[rev-vdW-DF2] cyclo[CCHCHCHCH] adsorbed on Ru(10-15): net adsorbate charge (Bader partitioning of the electron density) = -0.68 e, adsorption-induced work function change at a coverage of one adsorbate per 1.35 nm² = -0.35 eV, wavenumber of the stiffest harmonic adsorbate mode = 3061 cm⁻¹
[r2SCAN+rVV10] MeOH adsorbed on amorphous SiO2 with 4.1 Si-CH3 per nm², coverage 0.69 per nm², intact (remark: one small patch, and a learned potential made the glass): Bader net charge on the adsorbed molecule or its fragments = -0.01 e, vacuum level shift ΔE_vac due to adsorption = 0.21 eV
[rev-vdW-DF2] atomic H coadsorbed with Cp on Mo(110) (Cp preadsorbed at 2.3 per nm²), 1.75 nm² surface supercell: net adsorbate charge (Bader partitioning of the electron density) = -0.47 e, ΔWF on adsorption = 0.05 eV, wavenumber of the stiffest harmonic adsorbate mode = 1192 cm⁻¹
[rev-vdW-DF2] CH₃CHCH adsorbate on RuAl(100), Al-terminated: net adsorbate charge (Bader partitioning of the electron density) = -0.82 e, adsorption-induced work function change at a coverage of one adsorbate per 1.07 nm² = 0.24 eV, wavenumber of the stiffest harmonic adsorbate mode = 3009 cm⁻¹
[rev-vdW-DF2] Ti(NH₂)(HI)I adsorbed on TiN(100) exposing both N and Ti atoms (remark: some starts fell apart, so it may be short-lived): net adsorbate charge (Bader partitioning of the electron density) = -0.13 e, adsorption-induced work function change at a coverage of one adsorbate per 1.07 nm² = 0.56 eV, wavenumber of the stiffest harmonic adsorbate mode = 3442 cm⁻¹
[r2SCAN+rVV10] dicobalt hexacarbonyl tert-butylacetylene adsorbed on amorphous InGaZnO4 with 6.9 OH per nm², molecular adsorbate, areal density 0.43 nm⁻² (remark: one small patch, and a learned potential made the glass; the surface is metastable, as it has a lower form): Bader net charge on the adsorbed molecule or its fragments = -0.01 e, vacuum level shift ΔE_vac due to adsorption = 0.04 eV
[r2SCAN+rVV10] hexafluoroacetylacetone (enol) adsorbed on hydroxylated anatase TiO2(001), with 4.7 terminal OH per nm², molecular adsorbate, areal density 0.78 nm⁻² (remark: the real surface's reconstruction is left out): Bader net charge on the adsorbed molecule or its fragments = -0.01 e, vacuum level shift ΔE_vac due to adsorption = -0.11 eV
[rev-vdW-DF2] Mo(cyclo[CCHCHCHCH]) adsorbed on Si-terminated tetragonal MoSi2(112): net adsorbate charge (Bader partitioning of the electron density) = -0.49 e, adsorption-induced work function change at a coverage of one adsorbate per 1.24 nm² = -0.35 eV, wavenumber of the stiffest harmonic adsorbate mode = 3148 cm⁻¹
[rev-vdW-DF2] star-C4 adsorbed on Rh(211), star-C4: three bare carbon atoms around a fourth: net adsorbate charge (Bader partitioning of the electron density) = -0.98 e, adsorption-induced work function change at a coverage of one adsorbate per 1.07 nm² = 0.13 eV, wavenumber of the stiffest harmonic adsorbate mode = 1128 cm⁻¹
[r2SCAN+rVV10] ZrCl₄ on clean β-Mo₂N(001), molecular adsorbate, areal density 0.69 nm⁻² (remark: the surface is metastable, as it has a lower form): Bader net charge on the adsorbed molecule or its fragments = -0.86 e, adsorbate-induced work-function shift, Δφ = 0.24 eV
[r2SCAN+rVV10] adsorbed Co(CO)₃(NO) on clean Pnma NiSi(010), with b the shortest cell edge, molecular adsorbate, areal density 0.89 nm⁻² (remark: partly dissociated, with a bond stretched by over 18%; the thin slab distorts; the surface is metastable, as it has a lower form; a bond of the surface opens): Bader net charge on the adsorbed molecule or its fragments = -1.95 e, adsorbate-induced work-function shift, Δφ = 0.34 eV
[r2SCAN+rVV10] Hf(NMe2)4 adsorbed on GaN(0001), with NH2 on three in four of the top Ga atoms and NH3 on the rest, coverage 0.95 per nm², intact (remark: the slab has an unscreened polarization field): Bader net charge on the adsorbed molecule or its fragments = 0.00 e, vacuum level shift ΔE_vac due to adsorption = -0.13 eV